DFT results

Crystal, Case, Method, Remark, "E_form, charge state -1 [eV]"
"N-doped amorphous Ga-Zn-O (one N_O, Ga:Zn = 1:1)", "O site, pre-defect bonds 1.85/1.89 Å to Ga and 1.97 Å to Zn, EF = EC, vs. ½N2 and ½O2", DD-PBE0, "a learned potential made the glass; not checked against measurements, and a related check on crystals missed; one site in one model; includes a lasting rearrangement of the glass", 2.58